Computed values

Compound & Space group & System & Functional & Calculated minimum direct energy gap [eV] \\
\hline
SrGeTa2O8 & C2/m & - & HSE06 & 6.191 \\
SrMg2N2 & P-3m1 & biaxially strained by -1% in the (0001) plane & vdW-DF & 1.645 \\